| crystal | space group | case | theory | remark | result |
|---|---|---|---|---|---|
| Mg3CdTe4 | P-43m, cubic | As-for-Mg substitution, an ordered alloy | DD-RSH-CAM | spin-orbit coupling matters here, and is left out | transition level ε(0/1+) measured from the VBM 1.92 eV; transition level ε(0/1+) measured down from the CBM 1.43 eV; transition level ε(1-/0) measured from the VBM 2.38 eV; transition level ε(1-/0) measured down from the CBM 0.98 eV; transition level ε(2-/1-) measured from the VBM 3.05 eV; transition level ε(2-/1-) measured down from the CBM 0.30 eV |
| C-type Y2O3 | - | complex formed by a Zr-for-Y substitution and a Ge-for-Y substitution, in its lowest form at each charge | HSE06 | its two charges lie on unlike sites or axes; not checked against measurements | transition level ε(1-/0) measured from the VBM 4.84 eV; pressure coefficient of the (0/-1) transition level relative to the valence band maximum 28 meV/GPa; ∂(E_CBM − ε(0/-1))/∂P 1 meV/GPa |
| ZnTe | - | Ge-for-Zn substitution, net spin 1 μB at charge +1 and 0 μB at charge 0 | HISS | this method missed its lab check | transition level ε(0/1+) measured from the VBM 1.00 eV; transition level ε(0/1+) measured down from the CBM 1.63 eV |
| wurtzite BeO | P6_3mc, hexagonal | Ta-for-Be substitution | r2SCAN with HSE06 band edges | spin-orbit coupling matters here, and is left out; less sure for a partly filled d or f shell; an unsure finite-size correction; a charge may not be stable; the host's gap may be too narrow | transition level ε(3-/2-) measured from the VBM 8.13 eV; transition level ε(3-/2-) measured down from the CBM 1.43 eV |